Au2KPSe4 (I222, No. 23) (at 1.5 GPa) was studied in DFT-LDA, where its calculated smallest direct gap equals 0.841 eV.